DFT results

formula; symmetry; case; functional; remark; surface energy γ [J/m2]
TaW4(112) surface; #139; -; DFT-r2SCAN; -; 3.73
MgCdTe2; I-42d; (100) surface; r2SCAN+rVV10; -; 0.51
LiThCu4(001) surface; #65; -; DFT-r2SCAN; -; 1.21
HfOs2Al2; I4/mmm; (001) surface; DFT-r2SCAN; -; 2.07
La2FeAlO6(10-14) surface; #148; -; r2SCAN+U; -; 1.25
ScHfOs2(331) surface; #225; -; DFT-PBEsol; -; 2.84
Ga13Al14Ge2As27(10-11) surface; #146; -; DFT-r2SCAN; may be polar; 1.04
Ir4SnSb3(3-1-21) surface; #146; -; DFT-r2SCAN; perhaps lowered by a distortion; 0.96
ZnBe3Te4; Pmn21; (210) surface; r2SCAN+rVV10; -; 0.49
inverse spinel CuGa2O4; Imma; (100) surface; DFT-r2SCAN; -; 1.12
W8Sb3As3Se16(0001) surface; #143; -; r2SCAN+D4; -; 0.11
Pt3Au3Zn2Al4(01-12) surface; #164; -; DFT-r2SCAN; -; 1.02
lithiophilite (LiMnPO4); -; (010) surface plane; r2SCAN+U; -; 0.80
Li4NH(100) surface; #88; -; DFT-r2SCAN; -; 0.69
Ir15Ga16(111) surface; #225; -; DFT-r2SCAN; -; 1.58
LuNi4Sn(110) surface; #216; nonmagnetic calculation; DFT-r2SCAN; -; 1.75
HfAsN(130) surface; #63; -; DFT-r2SCAN; -; 0.98
ordered Na3Sb0.5P0.5(112) surface; #141; -; DFT-r2SCAN; -; 0.30
GaHfV2N2(10-10) surface; #194; -; DFT-r2SCAN; -; 1.62
Zr5CSb3(11-20) surface; #193; -; DFT-PBEsol; -; 1.35
LuOF(103) surface; #129; -; DFT-r2SCAN; -; 1.06
Sr2YAlO5(141) surface; #74; -; DFT-r2SCAN; may be polar; 1.19
Cd2Cr3IrS8; R-3m; (02-21) surface; DFT-r2SCAN; may be polar; 0.91
KNa11BiNb3O16(241) surface; #5; -; DFT-r2SCAN; may be polar; 0.87